First-principles data

We ran PET-MAD-S 1.6 (machine-learned potential) on Cu₂HgSnSe₄ (I-4) and found that its arithmetic mean of the Voigt and Reuss shear moduli is 19.45 GPa, its polycrystalline Young's modulus (Hill) is 52.39 GPa, its elastic tensor component C11 is 71.06 GPa, its elastic tensor component C12 is 49.57 GPa, its elastic tensor component C13 is 50.06 GPa and its elastic tensor component C33 is 71.99 GPa.
We ran BEEF-vdW on IrCo4Ni2 (R3m) and found that its density of states within about 0.2 eV of the Fermi energy is 1.170 states/eV per atom, its DOS spin polarization near E_F is -50.72 % and its largest on-site spin moment is 1.733 μB.
When FeTeCl₇ (P1) (under 2 GPa pressure) is calculated with r2SCAN+D3(BJ), the largest on-site spin moment is 3.853 μB.
We ran AM05 on CoPd₂CuSn₄ (P3m1) (remark: doubtful: it includes the strain energy of another functional's geometry) and found that its E_form is -0.30 eV atom⁻¹.